Computed values

r²SCAN on HSE06 geometries gives a nearest-neighbor N$_{\mathrm{O}}$–Cu$_{\mathrm{i}}$ pair in α-Al$_{2}$O$_{3}$ [R$\bar{3}$c] (charge +2, spin 1, about C1 symmetry, nucleus: Al with 5 O at 1.83 to 1.99 Å and 1 N at 2.03 Å, 3.65 Å from the atom with the most spin) a ²⁷Al quadrupolar coupling constant of -3.85 MHz and an atomic spin population (Voronoi partitioning) of 0.011 electrons.